hexagonal RaAu (P63/mmc)
functional: r²SCAN
formation enthalpy: -0.61 eV atom⁻¹

hexagonal LiYSi (P-62m)
functional: r²SCAN
formation enthalpy: -0.67 eV atom⁻¹

orthorhombic YbAg2 (Imma)
functional: r²SCAN
formation enthalpy: -0.30 eV atom⁻¹

ScNb4GaSi3 (Pc)
functional: r²SCAN
formation enthalpy: -0.73 eV atom⁻¹

tetragonal TiTaH4 (I41/amd)
functional: r²SCAN
formation enthalpy: -0.35 eV atom⁻¹

tetragonal ThSnO3 (P4/nmm)
functional: r²SCAN+rVV10
formation enthalpy: -3.08 eV atom⁻¹

orthorhombic Ba2HgAs2 (Pmmn)
functional: r²SCAN
formation enthalpy: -1.08 eV atom⁻¹

orthorhombic WOBr3 (Immm)
functional: GGA-PBEsol
formation enthalpy: -0.99 eV atom⁻¹
expt.: WOBr3 (phase not stated): formation enthalpy -527 kJ/mol (single crystal)

Li4CdP2 (R3m)
functional: r²SCAN+rVV10
formation enthalpy: -0.66 eV atom⁻¹

monoclinic RbSbO2 (C2/c)
functional: r²SCAN
formation enthalpy: -1.63 eV atom⁻¹

LiTlO2 (I41/amd)
functional: r²SCAN
formation enthalpy: -1.24 eV atom⁻¹

orthorhombic CaTeO3 (Pnma)
functional: HSE
formation enthalpy: -1.95 eV atom⁻¹
expt.: CaTeO3 (phase not stated): formation enthalpy -1123 kJ/mol, or -2.328 eV/atom

CaInSe (P4/nmm)
functional: r²SCAN+rVV10
formation enthalpy: -1.30 eV atom⁻¹

cubic NaAg2 (Fd-3m)
functional: r²SCAN
formation enthalpy: -0.07 eV atom⁻¹

hexagonal RbAuC4 (P6/mmm)
functional: GGA-PBE
formation enthalpy: -0.12 eV atom⁻¹

monoclinic SrLaI4 (C2/c)
functional: r²SCAN+rVV10
formation enthalpy: -1.79 eV atom⁻¹